When a ZrCuSi<sub>2</sub>(1 0 0) slab in #129 (5.5 Å thick) is calculated with PET-OMat-S (machine-learned potential), the surface energy is 1.8 J/m2.